DFT results

[PBE] Ba3Cs2O14P4 (P212121): E_form = -2.6 eV/atom